DFT results

Formula; System; Theory; Remark; Length of the new Cl-Si bond in the product [Å]
amorphous SiO2 with 4.1 F per nm²; reaction MoOCl4 → MoOCl3* + Cl*, 1.45 nm² cell; r²SCAN+rVV10; "one patch of a glass that a learned potential made; the slab has a lower form"; 2.04